At the r2SCAN level, the bound P–vacancy pair, with the vacancy on the Ru site, in Al$_3$Ru$_2$ (space group No. 139) (P coordination: 4 Ru + 5 Al, one Al atom shifted from Al site to Ru site) shows a shortest phosphorus-ruthenium distance of 2.36 Å, a shortest phosphorus-aluminum distance of 2.67 Å and a distance from P to the nearest ideal Al lattice site (vacant) of 0.15 Å.